Calculated properties

r2SCAN+rVV10 run on ZnF2(110) with one added ZnF2 unit, ligand transfer F* + SiCl2(CH3)2 → Cl* + SiFCl(CH3)2, which hands Cl to the added Zn atom (originally bonded to 5 F), 1.65 nm^2 surface supercell (remark: the product has a lower form) finished: bond length of the newly formed Cl–Zn bond in the product state = 2.09 Å